First-principles data

Task: estimate the DFT-PBEsol result for Fe₄Ba₂P₃Br₃ (No. 38) (under uniaxial strain of -3% in the [100] direction).
Answer: average volume per atom 21.9 A^3/atom

Task: estimate the rSCAN result for GaSb-I.
Answer: average volume per atom 28.8 A^3/atom